Simulation summary

Crystal; Symmetry; System; Functional; Remark; Result
VMoS2Se2; Cm, no. 8; -; rev-vdW-DF2; -; average volume per atom 18.8 Å3/atom
In5AlAs3Sb3; Pm; neutral H interstitial, 24-atom cell, from the pure elements; hybrid DFT (HSE06); doubtful: it includes the strain energy of another functional's geometry; ΔEf 1.53 eV
In6Ga2TeSe7; Cm, no. 8; free-standing 2D crystal, 1 layer; PBEsol+D3(BJ); doubtful; ionisation energy 5.55 eV
ScRhPtIn; I-4m2; (100) surface, 8.5 Å film; DFT (r2SCAN); -; DOS near EF (about ±0.2 eV) 0.402 states/eV per atom